Computed values

compound & system & functional & remark & minimum bond distance r_min(Si–Ge) [Å] & longest Si–Ge bond length [Å] & r(Si_surf–O_ads) [Å] \\
\hline
H/Si0.5Ge0.5(100)-(2×1) with two H per dimer, one on each atom & surface Si atom (bonded to 3 Ge, and to O of the adsorbate; 1.2 Å below the adsorbate-free surface's top heavy atom) beside reacted O3 (split into O (on Si) and O2 (on Ge and Si)), surface coverage 0.82 nm⁻² & r2SCAN+rVV10 & one random arrangement of the alloy; other products may be lower & 2.36 & 2.42 & 1.66 \\